[DFT (PBEsol)] Al₂AgS₃I (Cm): calculated smallest direct gap = 1.832 eV
[DFT-LDA] Al₂PtIr (Cmme) (remark: doubtful: it includes the strain energy of another functional's geometry): energy of formation = -0.85 eV/atom
[HSE06+D3(BJ)] CdI2-type tin diselenide, +4.5% [112̄0] uniaxial strain: calculated band gap = 0.77 eV; vs experiment: SnSe2 (P-3m1): band gap = 1.0 eV (n-type)
[DFT (PBEsol)] ZrCoSi2 (R-3m): phonon-limited resistivity at 300 K = 21.2 μΩ cm
[SevenNet-0 (machine-learned potential)] PtRu₂Sc₃ (P4/mmm): bulk modulus = 156 GPa
[mTASK] aluminum monoxycarbide (P4̄m2): hole mass (harmonic mean over directions) = 0.684 m_e
[MACE-MPA-0 (machine-learned potential)] Ga₃BP₄ (P4̄m2): bulk modulus = 88 GPa
[optPBE-vdW] BaHfN2 (P4/nmm): volume = 18.2 Å³/atom
[GW (G0W0 from r2SCAN)] Ga₅InSb₆ (R3), -2% equibiaxial strain in (0001): calculated band gap = 0.72 eV
[revTPSS] Ni₅Fe (P6̄m2): net moment = 0.98 μB/atom
[HSE12s] CoAuNa₂O₄ (Cm), +0.75% equibiaxial strain in (100): net moment = 0.00 μB/atom
[r2SCAN+SOC] Ta2MoN3 (R32), +2% uniaxial strain along [0001]: volume = 10.7 Å³/atom